formula	symmetry	case	theory	average volume per atom [A^3/atom]
Si<sub>2</sub>CGe	Pmc2<sub>1</sub>, no. 26	-	PBEsol	14.9
ordered Sn<sub>0.5</sub>Ge<sub>0.5</sub>S<sub>0.5</sub>Se<sub>0.5</sub>	P2<sub>1</sub>/m, no. 11	-	r2SCAN+rVV10	24.3
ordered Ga<sub>0.75</sub>Al<sub>0.25</sub>P<sub>0.25</sub>As<sub>0.75</sub>	Pmm2, no. 25	uniaxial [100] strain of -1.5%	GFN1-xTB (tight binding)	22.9
Bi<sub>2</sub>Au<sub>2</sub>AgK<sub>2</sub>Fr	C2/m, no. 12	-	PET-MAD-S 1.6+D3(BJ) (machine-learned potential)	33.3
ilmenite-type SnZnO<sub>3</sub>	R-3, no. 148	-	rigid-ion Morse (force field)	11.2
CIF<sub>3</sub>	Cmc2<sub>1</sub>, no. 36	(010) plane strained biaxially by +0.75%	PBEsol+D3	18.8
RbNbH6	Pmmm	at 2.5 GPa	rVV10	10.9
SnThTe<sub>3</sub>	P2<sub>1</sub>/m, no. 11	-	MACE-MPA-0 (machine-learned potential)	34.5
Al<sub>4</sub>Mn<sub>8</sub>TiTa<sub>3</sub>	Pm-3m, no. 221	-	PBEsol	13.0
ordered Hf<sub>0.6</sub>Ti<sub>0.4</sub>Se<sub>1.8</sub>Te<sub>0.2</sub>	P3m1, no. 156	uniaxial [11-20] strain of -3%	rev-vdW-DF2	23.6
BiLuO<sub>2</sub>	R-3m, no. 166	uniaxial [0001] strain of -1.5%	r2SCAN	17.5
Ag<sub>3</sub>Ti<sub>3</sub>Hf<sub>3</sub>Hg<sub>2</sub>Mg	Cmm2, no. 35	uniaxial [010] strain of +1%	HSE06	19.3